With HSE06, we obtain for interstitial Ti in cristobalite-like GeSe2 (space group I-42d) (remark: a lower state may be missing; a further charge may be stable; this method missed its lab check) a lowest stable net charge of -3 e.